Calculated properties

Q: What does HSE06+D3(BJ) give for O on S's site near the interface of amorphous HfO2 on monolayer MoS2 (2.1 Å into the monolayer MoS2 from interface 1, at a site bonded to 3 Mo) (remark: one site in one model; shallow levels aren't counted)?
A: The charge state stable throughout the bandgap of single-layer MoS2 is 0.00 e.

Task: estimate the HSE06+D3(BJ) result for an O dangling bond (backed by one Si) with added H near the interface of amorphous SiO2 on monolayer MoS2 (in the amorphous SiO2, 0.5 Å away from interface 1) (remark: one site in one model; shallow levels aren't counted; a lower structure may be missing).
Answer: charge state stable throughout the bandgap of single-layer MoS2 0.00 e

Task: estimate the HSE06+D3(BJ) result for H at an interstitial site near the interface between the MoS2 monolayer and its amorphous Al2O3 overlayer (site 0.3 Å deep in the MoS2 monolayer from interface 2, bound to 1 O (charge +1) or to 1 S (charge -1)) (remark: one site in one model; shallow levels aren't counted; includes a wider rearrangement of the stack; its depth differs with its charge).
Answer: charge state stable throughout the bandgap of single-layer MoS2 1 e